RuO3 adsorbed on the Ru (0001) facet / detailed balance with unit sticking on r²SCAN+rVV10//rev-vdW-DF2 (remark: the same calculation in rev-vdW-DF2 missed its lab check on binding energies) / log₁₀ of the desorption rate coefficient in s⁻¹ at 200 °C: -40.5 / log₁₀ of the desorption rate coefficient in s⁻¹ at 300 °C: -30.3 / log₁₀ of the desorption rate coefficient in s⁻¹ at 400 °C: -23.1
H2O adsorbed on the Mo (110) facet / detailed balance with unit sticking on r²SCAN+rVV10//rev-vdW-DF2 (remark: the same calculation in rev-vdW-DF2 missed its lab check on binding energies) / log₁₀ of the desorption rate coefficient in s⁻¹ at 200 °C: 7.2 / log₁₀ of the desorption rate coefficient in s⁻¹ at 300 °C: 8.5 / log₁₀ of the desorption rate coefficient in s⁻¹ at 400 °C: 9.3
BH2Cl adsorbed on the Rh (211) facet / detailed balance with unit sticking on r²SCAN+rVV10//rev-vdW-DF2 (remark: the same calculation in rev-vdW-DF2 missed its lab check on binding energies; the slab's lower magnetic state isn't used) / log₁₀ of the desorption rate coefficient in s⁻¹ at 200 °C: -14.1 / log₁₀ of the desorption rate coefficient in s⁻¹ at 300 °C: -8.7 / log₁₀ of the desorption rate coefficient in s⁻¹ at 400 °C: -5.0
SiI4(ads) on the mixed Mo–Si termination of tetragonal MoSi2(110) / detailed balance with unit sticking on rev-vdW-DF2 (remark: this method missed its lab check on binding energies) / log₁₀ of the desorption rate coefficient in s⁻¹ at 200 °C: -16.5 / log₁₀ of the desorption rate coefficient in s⁻¹ at 300 °C: -10.7 / log₁₀ of the desorption rate coefficient in s⁻¹ at 400 °C: -6.7
SiHI3 adsorbed on Si-terminated C54-TiSi2(111) / detailed balance with unit sticking on r²SCAN+rVV10//rev-vdW-DF2 (remark: the same calculation in rev-vdW-DF2 missed its lab check on binding energies; some starts fell apart, so it may be short-lived) / log₁₀ of the desorption rate coefficient in s⁻¹ at 200 °C: 11.1 / log₁₀ of the desorption rate coefficient in s⁻¹ at 300 °C: 12.1 / log₁₀ of the desorption rate coefficient in s⁻¹ at 400 °C: 12.7
adsorbed CH3CH2CH2CH3 on Al-terminated RuAl(100) / detailed balance with unit sticking on rev-vdW-DF2 (remark: this method missed its lab check on binding energies) / log₁₀ of the desorption rate coefficient in s⁻¹ at 200 °C: 11.9 / log₁₀ of the desorption rate coefficient in s⁻¹ at 300 °C: 12.5 / log₁₀ of the desorption rate coefficient in s⁻¹ at 400 °C: 12.8
CH3CH(CH3)NCCH2 on the mixed aluminum/nickel-terminated NiAl (110) surface / detailed balance with unit sticking on optB88-vdW//rev-vdW-DF2 (remark: the same calculation in rev-vdW-DF2 missed its lab check on binding energies) / log₁₀ of the desorption rate coefficient in s⁻¹ at 200 °C: 0.0 / log₁₀ of the desorption rate coefficient in s⁻¹ at 300 °C: 3.3 / log₁₀ of the desorption rate coefficient in s⁻¹ at 400 °C: 5.6
CO adsorbed on Ir(211) / detailed balance with unit sticking on rev-vdW-DF2 (remark: this method missed its lab check on binding energies) / log₁₀ of the desorption rate coefficient in s⁻¹ at 200 °C: -9.7 / log₁₀ of the desorption rate coefficient in s⁻¹ at 300 °C: -5.3 / log₁₀ of the desorption rate coefficient in s⁻¹ at 400 °C: -2.3